Computed values

DFT-r2SCAN gives O₄PbSiSr (P2₁2₁2₁) a bulk modulus B of 72 GPa.
r²SCAN+rVV10 gives AsPrTe (Pnma) a bulk modulus B of 67 GPa.
r²SCAN+rVV10 predicts that C₅H₆N₂O₅ (P1̄) has a bulk modulus B of 22 GPa.
r²SCAN+rVV10 gives ThSnI6 (P-31c) a bulk modulus B of 19 GPa.